First-principles data

YCuS₂ (C2/m, monoclinic) by DFT (PBEsol) → static relative permittivity 15
Ta₂W₃Co₄ (P3̄m1, trigonal) by DFT (PBEsol) → density 15.23 g/cm³, nearest-neighbor distance averaged over all atoms 2.552 angstrom, unit-cell edge length a 4.303 angstrom, unit-cell edge length c 7.813 angstrom, ⟨d⟩ from the Co site to its 8 NNs 2.623 angstrom